Simulation summary

Formula & Symmetry & Method & Remark & Energy of mixing ΔE_mix (reference states: ZnSe and HgSe, both in space group P63mc) [meV per atom] \\
\hline
ZnHgSe2 & Cm & AM05+U & doubtful: it includes the strain energy of another functional's geometry & 24.89 \\